Calculated properties

LAK ΔSCF on r2SCAN geometries gives the metal atom (of those within 4 Å) whose 1s level changes most at interstitial H (charge +1) in indium zinc oxide (amorphous, 1 In per 2 Zn) (remark: not checked against measurements; a learned potential made the glass; some sites include a lasting rearrangement of the glass) a 1σ of the In 3d CLS (N = 6 sites with In as that atom) of 0.18 eV.

r2SCAN on HSE06 geometries gives a substitutional Pd impurity at the Al site in aluminum nitride (charge 0, spin 3/2, about C3v symmetry, nucleus: Al with 4 N at 1.87 to 1.90 Å, 3.11 Å from the atom with the most spin, mean of 3 alike) (remark: the isotropic part lacks core polarization) a ²⁷Al isotropic hyperfine coupling constant of -0.96 MHz and a b(²⁷Al) = (A_∥ − A_iso)/2 of 0.45 MHz.

DFT-HSE06 predicts that the C-Ti pair (C_{Si}–Ti_{Si}) in β-silicon nitride (in its lowest form at each charge) (remark: the supercell may bias an open shell's anisotropy; not checked against measurements) has a lowest principal value of the elastic dipole tensor for q = +1, E_F = E_VBM (positive = expansive) of -5.0 eV, an intermediate principal value of the force dipole tensor (elastic dipole, positive for dilation of the crystal) in the +1 charge state, E_F at the valence band top of -2.9 eV and a largest eigenvalue of the defect force-dipole tensor at charge +1, with the Fermi level at the valence band edge (positive when the defect expands the lattice) of 16.4 eV.

r2SCAN+rVV10 predicts that an m-Hf0.5Zr0.5O2 (-111) slab in vacuum (P21/c, 6 cation layers) (Hf and Zr in alternate planes, with 2 H2O taken up on each face, doped with 1 Ti for Hf per 44 Å² cell, dopants in the middle layers) (remark: not checked against measurements; sensitive to the arrangement of H; its sign can depend on which middle layer the dopants took) has a doping-induced change in the vacuum-level step (face with the higher undoped vacuum level minus face with the lower) of 0.11 eV.